{"formula": "LaZnGa", "sg": "C2/m", "xc": "PET-OMat-S (machine-learned potential)", "bulk modulus [GPa]": 51}
{"formula": "SnPd2SbBi2", "sg": "Cm", "xc": "PET-MAD-S 1.6 (machine-learned potential)", "remark": "doubtful: it relaxed to a cell whose proportions differ from the given one's by over 8%", "bulk modulus [GPa]": 57}